MgHg₂SSe₂(010) surface (Cmc2₁), 10.9 Å thin film
functional: PBEsol
IP: 5.68 eV

Ge₂Bi₂Se₅ (P-3m1), 2D form, 2 monolayers
functional: LDA
electron affinity: 5.13 eV